DFT results

- Ge4Se3S in P-1: r²SCAN+D4 with independent particles and HSE06's gap polarization anisotropy of the absorption onset 0.63 eV, theoretical maximum solar cell efficiency for a film 500 nm thick 21.3 %, high-frequency dielectric constant ε_∞ in the independent-particle approximation 11.48, absorption coefficient at 589 nm 5.28 per μm
- tetragonal ThMgAsN in #129: DFT (r2SCAN) E_form -1.49 eV/atom
- TiTaRe2 in P4/mmm, (001) surface: DFT (r2SCAN) surface energy σ 3.69 J/m²
- rhombohedral niobium tin germanide (Nb12SnGe3) in #167: DFT (r2SCAN) calculated density 8.63 g/cm^3, decomposition energy (negative if stable) 39 meV/atom, E_coh 6.06 eV/atom, electronic DOS g(E_F) 1.41 per eV per atom
- monoclinic mercury molybdenum oxide (Hg2MoO4) in #14: hybrid DFT (HSE06) computed direct band gap 3.54 eV, computed band-gap energy (incl. SOC) 3.47 eV, calculated density 6.77 g/cm^3, decomposition energy (negative if stable) -53 meV/atom
- cubic iron silicide (Fe13Si3) in #221: DFT (r2SCAN) computed VBM–CBM gap 0.00 eV
- monoclinic LiCaMgAlS4 in #7: DFT-PBEsol shear elastic modulus 23 GPa, Young's modulus (Y) 57 GPa
- rhombohedral potassium magnesium bromide (KMgBr3) in #148: r²SCAN+rVV10 magnetic moment 0.00 μB per atom
- orthorhombic tungsten technetium hydride (WTc2H) in #71, (013)-oriented surface: r²SCAN+rVV10 E_vac − E_F 4.95 eV
- cubic magnesium boride (MgB12) in #225: DFT (r2SCAN) magnetic moment 0.00 μB per atom
- trigonal bismuth cadmium sulfide (Bi4CdS7) in #164: HSE06+D3 HSE06 maximum zone-center phonon frequency without the non-analytical term correction 285 cm-1, relative contribution of the most intense peak to the total infrared intensity at the HSE06 level 74 %, HSE06 integrated intensity of the strongest infrared band 6971 km/mol per formula unit, total IR intensity per unit volume (HSE06) 32.94 km/mol per Å³, HSE06 frequency of the most intense IR mode 125 cm-1
- monoclinic GeSiAs2 in #6: DFT (r2SCAN) V/N 44.0 A^3/atom